Crystal & Symmetry & Case & Functional & Remark & Substitutional energy [eV] \\
\hline
Mg1 O8 Si2 Zn3 & Imm2 & substitutional Al impurity at the Mg site (AlMg), 1 of 4 replaced & r2SCAN meta-GGA & - & 1.83 \\
Pd3 Ti2 & C2/m & substitutional In impurity at the Ti site (InTi), 1 of 12 replaced & DFT (PBEsol) & - & 0.11 \\
NaLaHf2O6 & Imm2 & Nb substituting for Hf, 1 in 8 & DFT (PBEsol) & - & 3.03 \\
In1 Na1 Se2 & R-3m & substitutional Pb impurity at the In site (PbIn), 1 of 7 replaced & r2SCAN meta-GGA & - & 1.19 \\
GeSiC & I-4m2 & Ga substituting for Si, 1 in 10 & DFT-LDA & doubtful: it includes the strain energy of another functional's geometry & -0.63 \\
L12 Pt3In & - & substitutional W impurity at the In site (WIn), 1 of 8 replaced & SOGGA11 & - & -0.60 \\
L12 Fe3Ga & - & substitutional Ni impurity at the Ga site (NiGa), 1 of 8 replaced & DFT (PBEsol) & - & 1.05 \\
As2 Ga5 In1 P4 & C222 & substitutional Sn impurity at the Ga site (SnGa) (site 1 of 3), 1 of 10 replaced & TM & doubtful: it includes the strain energy of another functional's geometry & 1.42 \\